formula  system  functional  result
isolated neutral Zn–Hg atom pair  energetically lowest electronic state obtained  scalar-relativistic r2SCAN  energy of the next electron configuration found above the lowest (0.35 Å apart) 0.36 eV; energy of the next electron configuration found above the lowest (0.4 Å apart) 0.97 eV; energy of the next electron configuration found above the lowest (1.1 Å apart) 0.18 eV; energy of the next electron configuration found above the lowest (1.2 Å apart) 0.69 eV; energy of the next electron configuration found above the lowest (1.3 Å apart) 0.20 eV; energy of the next electron configuration found above the lowest (1.4 Å apart) 0.17 eV
isolated neutral Cd–Au atom pair  energetically lowest electronic state obtained  scalar-relativistic r2SCAN  energy of the next electron configuration found above the lowest (0.4 Å apart) 0.43 eV; energy of the next electron configuration found above the lowest (0.45 Å apart) 0.97 eV; energy of the next electron configuration found above the lowest (0.5 Å apart) 0.82 eV; energy of the next electron configuration found above the lowest (1 Å apart) 0.29 eV; energy of the next electron configuration found above the lowest (1.1 Å apart) 0.20 eV; energy of the next electron configuration found above the lowest (1.2 Å apart) 0.31 eV
isolated neutral Cl–Sb atom pair  energetically lowest electronic state obtained  scalar-relativistic r2SCAN  energy of the next electron configuration found above the lowest (0.3 Å apart) 0.46 eV; energy of the next electron configuration found above the lowest (0.45 Å apart) 0.01 eV; energy of the next electron configuration found above the lowest (0.6 Å apart) 0.03 eV; energy of the next electron configuration found above the lowest (0.7 Å apart) 0.75 eV
isolated neutral Mg–Ba atom pair  energetically lowest electronic state obtained  scalar-relativistic r2SCAN  energy of the next electron configuration found above the lowest (0.5 Å apart) 0.39 eV; energy of the next electron configuration found above the lowest (0.6 Å apart) 0.78 eV; energy of the next electron configuration found above the lowest (0.7 Å apart) 0.07 eV; energy of the next electron configuration found above the lowest (0.8 Å apart) 0.12 eV; energy of the next electron configuration found above the lowest (0.9 Å apart) 0.15 eV; energy of the next electron configuration found above the lowest (1 Å apart) 0.12 eV